Computed values

When calcium- and zirconium-codoped wurtzite GaN, with 8.33% and 8.33% of cation sites occupied, respectively ((0001) film, in-plane biaxial strain +2%, a single quasi-random Ga40Ca4Zr4N48 configuration) is calculated with DFT (LDA) (remark: not checked against measurements), the kt2 (electromechanical coupling) is 7.5 %.
When an O atom (bonded to 2 In, 1 Ga and 1 Zn; 2.96 Å from the defect) at interstitial H (charge +1; as a hydroxyl; nearest metals Zn at 2.6 Å, Ga at 2.7 Å, Zn at 2.8 Å, Zn at 2.8 Å and In at 2.9 Å) in amorphous In-Ga-Zn-O (In:Ga:Zn = 5:1:6) is calculated with DFT (r2SCAN) (remark: not checked against measurements; a learned potential made the glass; without the cell's charged background, about 0.2 eV higher per unit of positive charge; with the core hole its sign may differ), the ΔE_B(O 1s, initial state) with respect to the pristine-film O average is 0.00 eV and the ΔE_B(O 1s, initial state) with respect to the same site in the defect-free cell is 0.12 eV.